DFT results

Formula; Space group; Method; Remark; Result
CuGaSnS4; I-4, No. 82; r2SCAN; signs depend on the cell's orientation; "r63^el 1.65 pm/V; r41^el 1.75 pm/V; r13^el -1.87 pm/V; r51^el -1.99 pm/V"
SrAl2(PO4)2F2; P2_12_12_1, No. 19; r2SCAN; signs depend on the cell's orientation; "r63^el 0.03 pm/V; r41^el 0.03 pm/V; r52^el 0.03 pm/V"
WMo2S6; P-6m2, No. 187; r2SCAN and r2SCAN+rVV10; signs depend on the cell's orientation; r22^el 0.14 pm/V
Rb2Be2Si2O7; Pnn2, No. 34; r2SCAN; signs depend on the cell's orientation; "r13^el 0.06 pm/V; r33^el -0.03 pm/V; r51^el 0.06 pm/V; r23^el -0.09 pm/V; r42^el -0.09 pm/V"